Simulation summary

* orthorhombic GaIrMg3 [#59]: DFT (r2SCAN) real part of the relative permittivity at 633 nm -0.26, absorptive part ε2 of the complex permittivity for 633 nm light 18
* rhombohedral GeP3Sc8Se4 [#166]: DFT (r2SCAN) real part of the relative permittivity at 633 nm 5.9, absorptive part ε2 of the complex permittivity for 633 nm light 9.0